{"formula": "CsMnSb", "sg": "P4/nmm", "case": "neutral B interstitial, 24-atom cell, from the pure elements", "xc": "MACE-MPA-0 (machine-learned potential)", "formation energy [eV]": 0.71}
{"formula": "MnCo2Au", "sg": "Pmm2", "case": "(110) surface, 8.6 Å film", "xc": "PBE", "work function [eV]": 4.62}